Calculated properties

Crystal & System & Theory & Remark & Lower bound on the uptake rate on Pt(111) relative to that on SiO2 at 150 °C, as log10 & Lower bound on the uptake rate on Pt(111) relative to that on SiO2 at 250 °C, as log10 & Lower bound on the uptake rate on Pt(111) relative to that on SiO2 at 350 °C, as log10 & Upper end of the range of log10(rate on Pt(111) / rate on SiO2) for uptake at 150 °C & Upper end of the range of log10(rate on Pt(111) / rate on SiO2) for uptake at 250 °C & Upper end of the range of log10(rate on Pt(111) / rate on SiO2) for uptake at 350 °C \\
\hline
clean Pt(111) compared with amorphous SiO2 with an OH density of 4.1 nm⁻² & initial uptake of bis(ethylbenzene)molybdenum with no inhibitor, precursor partial pressure 10 Pa & transition-state theory on optB88-vdW//r²SCAN+rVV10 (no better than guessing on published processes) & r2SCAN+rVV10 missed its lab check on sticking probabilities; first steps on ideal surfaces, not a film's selectivity; one patch of a glass that a learned potential made; the limits are for a further step that takes 1 s or no time; the slab has a lower form; this approach missed its lab check on selectivity; uptake on Pt(111) may be too high; uptake on SiO2 is rough & 0.0 & 2.0 & 2.6 & 3.2 & 6.3 & 8.4 \\